Computed values

r2SCAN on HSE06 geometries run on ZnO, Ir at the Zn position, charge +1, spin 1, about Cs symmetry, nucleus: Zn with 4 O at 1.95 to 1.96 Å, 3.4 Å from the atom with the most spin, mean of 2 alike (remark: the isotropic part lacks core polarization) finished: a_iso(⁶⁷Zn) = 6.40 MHz, Zn-67 anisotropic HFCC A_dip (A∥ = A_iso + 2A_dip) = 0.72 MHz
PBEsol on HSE06 geometries run on alpha-Al2O3, Zn at the Al position adjacent to Mg at the Al position, charge +1, spin 3/2, about C1 symmetry, nucleus: Zn with 5 O at 1.90 to 2.07 Å, part of the defect, 5.62 Å from the atom with the most spin (remark: the isotropic part lacks core polarization) finished: a_iso(⁶⁷Zn) = -15.9 MHz, Zn-67 anisotropic HFCC A_dip (A∥ = A_iso + 2A_dip) = -3.27 MHz
PBEsol on HSE06 geometries run on β-Ga2O3 (C2/m), Fe on Ga's site next to Zn on Ga's site, charge 0, spin 2, on the Ga site with 4 O at a mean 1.84 Å and the Ga site with 6 O at a mean 2.00 Å, about C1 symmetry, nucleus: Zn with 4 O at 1.90 to 2.03 Å, part of the defect, 3.37 Å from the atom with the most spin (remark: the isotropic part lacks core polarization) finished: a_iso(⁶⁷Zn) = 0.78 MHz, Zn-67 anisotropic HFCC A_dip (A∥ = A_iso + 2A_dip) = 0.58 MHz
DD-PBE0 on HSE06 geometries run on rutile SnO2, Zn at the Sn position adjacent to Ta at the Sn position, charge +1, spin 1, about C1 symmetry, nucleus: Zn with 4 O at 1.94 to 2.22 Å, part of the defect, 2.31 Å from the atom with the most spin (remark: the isotropic part lacks core polarization) finished: a_iso(⁶⁷Zn) = -6.81 MHz, Zn-67 anisotropic HFCC A_dip (A∥ = A_iso + 2A_dip) = 0.36 MHz
DD-PBE0 on HSE06 geometries run on AlN, Zn at the Al position adjacent to Zn at the Al position, charge -1, spin 1/2, about Cs symmetry, nucleus: Zn with 4 N at 1.99 to 2.04 Å, part of the defect, 2.03 Å from the atom with the most spin (remark: the isotropic part lacks core polarization) finished: a_iso(⁶⁷Zn) = -29.9 MHz, Zn-67 anisotropic HFCC A_dip (A∥ = A_iso + 2A_dip) = 4.87 MHz